compound, system, method, remark, orders of magnitude by which uptake on Mo(110) is faster than on La2O3 at 250 °C, orders of magnitude by which uptake on Mo(110) is faster than on La2O3 at 400 °C
"bare Mo(110) versus hydroxylated hexagonal La2O3(0001), with 10.0 OH per nm²", "initial uptake of MoO2Cl2 with no inhibitor, at 10 Pa precursor", transition-state theory on optB88-vdW//r²SCAN+rVV10 (no better than guessing on published processes), "r2SCAN+rVV10 missed its lab check on sticking probabilities; first steps on ideal surfaces, not a film's selectivity; the slab has a lower form; this approach missed its lab check on selectivity; uptake on La2O3 may be too high; uptake on Mo(110) may be too high", 0.0, 0.0